DFT results

With r2SCAN meta-GGA, we obtain for the point defect Y_Ca in cubic monocalcium silicate perovskite (Pm-3m, No. 221) (Y doping level: 7.14%) (remark: doubtful: the cell's symmetry or starting geometry may have kept it from a lower structure) a cell length a of 3.588 angstrom, a mean dopant–neighbour distance over the 12 closest atoms of 2.503 angstrom and a change in average atomic volume of 1.448 %. Calculations on Na substituting for Ca in Sr2CaAu (Cmcm) (1 in 6) with vdW-DF-cx yield an electronic density of states near the Fermi level (within about 0.4 eV) of 0.838 states/eV per atom. With r2SCAN meta-GGA, we obtain for the (001) surface of PdSbF6 (Fm-3m, No. 225) (4.2 Å thick layer) a WF of 6.76 eV. Calculations on the point defect Co_Si in nickel monosilicide (Pmmn, No. 59) (Co doping level: 12.5%) with GGA-PBEsol yield an electronic density of states near the Fermi level (within about 0.4 eV) of 0.427 states/eV per atom, a spin polarization P close to the Fermi level of -10.84 %, a total spin magnetic moment of the cell of 1.296 μB and a maximum atom-resolved spin moment of 0.866 μB.